DFT results

| Crystal | Space group | System | Theory | Remark | Result |
|---|---|---|---|---|---|
| CuCd2As2O8 | P-1 | - | r²SCAN+rVV10 | - | total magnetic moment per atom 0.1 μB per atom |
| Mg4Na2Cs2SbAs3 | I4mm | - | r2SCAN | without LO-TO splitting | highest-frequency Γ mode without LO–TO splitting 338 1/cm |
| Fe5NiGa2 | I4/mmm | - | r2SCAN | - | formation energy from the elements -0.1 eV atom⁻¹ |
| CaNiN (calcium nickel nitride) | P4_2/mmc | - | PBEsol | without LO-TO splitting | highest-frequency Γ mode without LO–TO splitting 866 1/cm |
| Ag2Ba2S2Se | C2/m | (001)-plane biaxial strain: +1.5% | N12 | - | E_strained − E_unstrained 2.733 meV atom⁻¹; average in-plane stress (tensile positive) 1.198 GPa |
| lead mercury magnesium telluride (PbHg2MgTe4) | I-4 | - | TASK | - | calculated Eg (direct) 1.784 eV |
| intermetallic Ti4PtCu | Cmmm | - | MACE-MPA-0 (machine-learned potential) | - | V/N 16 Å³ per atom |
| Na2AgNbO4 | I-42m | - | PBEsol | - | elastic stiffness constant C13 47.01 GPa; elastic stiffness constant C33 75.94 GPa; elastic stiffness constant C44 20.02 GPa; Poisson's ratio (Hill) 0.383; longitudinal acoustic velocity (polycrystalline average) 4.282 km s⁻¹; polycrystalline transverse sound velocity 1.865 km s⁻¹ |